With DFT (PBEsol), we obtain for Ag1 In1 Sn2 Te4 (space group Cmmm) a mean atomic volume of 28 Å³/atom.

Calculations on Ge2 Si7 Sn5 (space group R3m) (under biaxial strain of -2.4% in the (101̄0) plane) with r2SCAN meta-GGA yield a mean atomic volume of 25 Å³/atom.